Computed values

WRh₂O₆(001) surface in P4₂/mnm, 4.5 Å thick layer
functional: r²SCAN+SOC
conduction band minimum below the vacuum level: 4.84 eV

ZrSnS4, sheet
functional: AM05
conduction band minimum below the vacuum level: 6.29 eV